LiBa2Sn in Pnma, (001) surface by PET-MAD, on structures that it relaxed and DFT didn't (remark: on (001), next to Ba, Li and Sn) → machine-learned force field (MLFF) energy of side-by-side N2 dissociation products at MLFF-optimized geometries -0.27 eV